r2SCAN+rVV10 gives a full inhibitor layer of (dimethylamino)trimethylsilane (bound by SiMe3(NMe2) → SiC5H14N* + ½ H2) on pristine TiN(100) (1.78 nm² supercell, coverage of 2.2 molecules/nm²) (remark: its electronic state is in doubt; this layer may not form) a ⟨d(C–Ti)⟩ for bonds to the surface of 2.22 angstrom, a ⟨d(N–Ti)⟩ for bonds to the surface of 2.41 angstrom, a mean q_B of the largest adsorbed fragment of each molecule of -0.61 e and a Δμ_z of the cell relative to the uninhibited surface, with z along the outward normal and positive meaning positive end outward of 0.04 e Å.